- D022 Al3Nb (I4/mmm), (110) top surface, current in that plane and perpendicular to [1-11], single crystal with fully diffuse surfaces, D022 structure: r²SCAN + a Boltzmann size-effect model (remark: not checked against measurements; its bulk resistivity comes from a calculation that missed its lab check) thin-film resistivity at 295 K and 5 nm thickness 93.6 micro-ohm cm, thin-film resistivity at 295 K and 10 nm thickness 62.7 micro-ohm cm, thin-film resistivity at 295 K and 20 nm thickness 44.7 micro-ohm cm
- atomic F adsorbed on a-Al₂O₃ with 7.2 OH nm⁻², adsorbate surface density 0.90 × 10¹⁸ m⁻²: r²SCAN+rVV10 (remark: one small patch, and a learned potential made the glass; the surface is metastable, as it has a lower form; a bond of the surface opens) net atoms-in-molecules (Bader) charge on the adsorbate -0.89 e, adsorption-induced vacuum level shift 0.16 eV, unsigned net spin moment of the adsorbate by Hirshfeld population analysis 0.00 μB